Computed values

Al2Ca3Ge2O12Sr (P-4m2), (102)-oriented surface; r²SCAN+rVV10; surface energy per unit area: 1.3 J m⁻²
barium manganite (Pnma); DFT-HSE06; calculated smallest direct gap: 4.13 eV; mass per unit volume: 5.78 g/cm3; E_hull (compound itself excluded from the hull): -27 meV atom⁻¹; vs measured: BaMnO3 (β, hexagonal, P63/mmc): density = 6.07 g/cm³ (pycnometry)
tungsten aluminum boride (Cmcm); Meep, on r²SCAN; polarization extinction ratio (PER) of the wire grid at 365 nm: 59.4 dB; pass-axis transmittance of the wire grid at 365 nm: 57 %
AlAuTe4Zn2 (I-42m), (102)-oriented surface; DFT-r2SCAN; surface energy per unit area: 0.3 J m⁻²
Sc3SiTe2 (C2/m), (10-1)-oriented surface; DFT-r2SCAN; vacuum work function: 3.7 eV
ThHf3Zr4TeS23 (Pm), carriers: holes; DFT-HSE06 (remark: or more); HSE06 hole effective mass along the heaviest direction: 50 m0
KGaAl6 (R-3m); DFT-r2SCAN; mass per unit volume: 2.40 g/cm3; E_hull (compound itself excluded from the hull): 81 meV atom⁻¹; E_coh: 3.13 eV atom⁻¹; density of states at the Fermi level: 0.11 per eV per atom
GeH (P-3m1); r²SCAN+rVV10; calculated band gap: 1.3 eV